Computed values

ωB97M-V//r2SCAN+rVV10 with a CCSD(T) cluster correction predicts that the etch step (*Ge)2(*GeH)SiH + HCl(g) → (*Ge)2SiHCl + *GeH2 (HCl breaking the Si-Ge dimer bond; Ge in place of three of the site's Si neighbours) on (2×1)-reconstructed Si(100) carrying one H on every dimer atom (1.18 nm² cell) (remark: r2SCAN+rVV10 missed its lab check on barriers) has an activation barrier (from the adsorbed state) of 1.62 eV, a transition-state energy (relative to the separated reactants) of 1.47 eV, a reverse barrier of 2.28 eV and an overall barrier (largest rise from any state to a later one) of 1.62 eV. HSE06-D3(BJ)//r2SCAN+rVV10 predicts that the reaction C2H5O* → C2H4 + OH* at a full inhibitor layer of ethanol (bound by EtOH + OH* → C2H5O* + H2O; 3.4 per nm²) on amorphous SiO2 with 4.1 OH per nm² (1.45 nm² cell) (remark: r2SCAN+rVV10 missed its lab check on layers' densities and losses; one patch of a glass that a learned potential made; the slab has a lower form) has an activation barrier of 2.68 eV, a reaction energy (to the adsorbed products) of 0.58 eV, a reaction energy (to the separated products) of 1.05 eV and a desorption energy of the gaseous product of 0.46 eV.